Simulation summary

zinc blende boron nitride, nearest-neighbor Mg_B–C_N pair, charge -1, spin 1/2, about C3v symmetry, nucleus: B with 4 N at 1.54 to 1.57 Å, 3.73 Å from the atom with the most spin, mean of 3 alike
functional: HSE06
¹¹B quadrupolar coupling constant C_Q: -0.19 MHz
spin density integrated over the atom's Voronoi cell: 0.008 electrons
net s-electron spin within the atom's projector augmented-wave sphere: 0.001 electrons
p contribution to the site's PAW-sphere spin magnetisation: 0.005 electrons